Formula  Symmetry  Case  Method  Result  measured
Cr2TiO5  C2/c  -  r2SCAN+U  density 4.72 g/cm³; energy above competing phases 55 meV/atom  -
Be2 Cd1 Mg2 Te5  P2₁  -  r2SCAN+rVV10  density 4.73 g/cm³; energy above competing phases 29 meV/atom; cohesive energy 3.20 eV/atom  -
Cs3Sb4  Cmcm  -  DFT-r2SCAN  density 4.26 g/cm³; energy above competing phases 49 meV/atom; cohesive energy 2.25 eV/atom; states at Fermi level 0.57 per eV per atom  -
Ca3 I3 P1  I4₁32  -  DFT-r2SCAN  density 3.72 g/cm³; energy above competing phases -17 meV/atom; cohesive energy 3.67 eV/atom  -
Fe1 Ni1 Sb2 Th2  I-42d  -  r2SCAN+rVV10  density 9.96 g/cm³; energy above competing phases 191 meV/atom; cohesive energy 5.31 eV/atom  -
Ge1 N3 Sc4  P6₃/mmc  -  DFT-r2SCAN  density 4.59 g/cm³; energy above competing phases 31 meV/atom; cohesive energy 6.12 eV/atom; states at Fermi level 0.14 per eV per atom  -
C4 N1 Ta5  R-3m  -  DFT-r2SCAN  density 14.55 g/cm³; energy above competing phases 64 meV/atom; cohesive energy 8.26 eV/atom; states at Fermi level 0.33 per eV per atom  -
Gd2 O7 Si2  P2₁/c  -  DFT-r2SCAN  density 6.14 g/cm³; energy above competing phases 12 meV/atom; cohesive energy 6.82 eV/atom  Gd2 O7 Si2 (phase not stated): density = 5.34 g/cm³
Cs2 F4 Te1  P4/mmm  -  r2SCAN+rVV10  density 4.33 g/cm³; cohesive energy 3.54 eV/atom  -
O2 Pb1  Pbca  -  DFT-r2SCAN  density 9.94 g/cm³; energy above competing phases 38 meV/atom; cohesive energy 3.76 eV/atom; states at Fermi level 0.03 per eV per atom  O2 Pb1 (P42/mnm): density = 9.643 g/cm³ (293 K), cohesive energy = 3.34 eV per atom (heats of formation)
Ni3Be2  P4/mmm  -  DFT-r2SCAN  density 7.13 g/cm³; energy above competing phases 18 meV/atom; cohesive energy 4.66 eV/atom; states at Fermi level 0.67 per eV per atom  -
BaCdH4  Pnma  -  DFT-r2SCAN  density 4.56 g/cm³; energy above competing phases -8 meV/atom; cohesive energy 2.41 eV/atom  -
C2 Hf3 Pb2  P-3m1  -  DFT-r2SCAN  density 12.23 g/cm³; energy above competing phases 66 meV/atom; cohesive energy 6.39 eV/atom; states at Fermi level 0.61 per eV per atom  -
Bi1 Ca12 Na1 Sn4 Te18  P4/mmm  -  DFT-r2SCAN  density 4.92 g/cm³; energy above competing phases 22 meV/atom; cohesive energy 3.68 eV/atom  -
Ta2O5  C2  -  r2SCAN+rVV10  density 9.61 g/cm³; energy above competing phases 401 meV/atom; cohesive energy 7.15 eV/atom  Ta2O5 (rhombic): cohesive energy = 7.1745 eV per atom (0 K); Ta2O5 (β, orthorhombic): density = 8.18 g/cm³
B8 O2 Rb1 Sc4 Ta1  R-3m  -  r2SCAN+rVV10  density 5.42 g/cm³; energy above competing phases 76 meV/atom; cohesive energy 6.54 eV/atom; states at Fermi level 0.16 per eV per atom  -
Ge1 Sr1 Te2  P4/mmm  -  r2SCAN+rVV10  density 5.34 g/cm³; cohesive energy 3.64 eV/atom  -
O7 V8  Fm-3m  treated as non-magnetic  DFT-r2SCAN  density 6.22 g/cm³; cohesive energy 5.54 eV/atom; states at Fermi level 0.698 per eV per atom  -
ordered Hg₀.₅Cd₀.₅As₂  F222  -  r2SCAN+rVV10  density 6.76 g/cm³; energy above competing phases 24 meV/atom; cohesive energy 2.43 eV/atom  -
Au2 Ba4 Br1  R-3m  -  r2SCAN+rVV10  density 5.74 g/cm³; energy above competing phases 24 meV/atom; cohesive energy 3.55 eV/atom; states at Fermi level 0.74 per eV per atom  -
ordered CsTe₀.₅Se₁.₅  P2₁3  -  r2SCAN+rVV10  density 4.92 g/cm³; energy above competing phases 23 meV/atom; cohesive energy 2.89 eV/atom  -
BeGeN2  I-42d  -  DFT-r2SCAN  density 4.95 g/cm³; energy above competing phases -158 meV/atom; cohesive energy 5.07 eV/atom  -
Ba1 Cr10 O15  Cmce  -  r2SCAN+U  density 5.39 g/cm³; energy above competing phases 39 meV/atom  -
Gd1 Ge39 P1 S31 Se8  P1  -  DFT-r2SCAN  density 4.23 g/cm³; energy above competing phases 74 meV/atom; cohesive energy 3.65 eV/atom  -
Cu6 Ga1 Ge1  R-3m  -  DFT-r2SCAN  density 8.84 g/cm³; energy above competing phases 43 meV/atom; cohesive energy 3.77 eV/atom; states at Fermi level 0.24 per eV per atom  -
Al5 Er6 Ni1 O18  P-1  -  DFT-r2SCAN  density 8.17 g/cm³; energy above competing phases 15 meV/atom  -
galena (PbS)  Fm-3m  -  r2SCAN+rVV10  density 7.56 g/cm³; energy above competing phases -355 meV/atom; cohesive energy 3.74 eV/atom  density = 7.6 g/cm³ (cubic, 298 K), cohesive energy = 570 kJ/mol (heats of formation)
Ac1 H2 N2 Na1  Cm  -  DFT-r2SCAN  density 5.73 g/cm³; energy above competing phases -43 meV/atom; cohesive energy 3.89 eV/atom  -
K2CaSnO4  Pbcm  -  r2SCAN+rVV10  density 4.27 g/cm³; energy above competing phases -31 meV/atom; cohesive energy 4.59 eV/atom  -
Al1 Ga1 O5 Si1  Pnma  -  DFT-r2SCAN  density 3.97 g/cm³; energy above competing phases 9 meV/atom; cohesive energy 5.98 eV/atom  -
Al1 As2 Cu5 K1 Ni1  R3m  -  DFT-r2SCAN  density 6.18 g/cm³; energy above competing phases 13 meV/atom; cohesive energy 3.71 eV/atom; states at Fermi level 0.21 per eV per atom  -
Ge1 Nb1 Sb1  P4/nmm  -  DFT-r2SCAN  density 8.31 g/cm³; energy above competing phases -47 meV/atom; cohesive energy 4.66 eV/atom; states at Fermi level 0.23 per eV per atom  -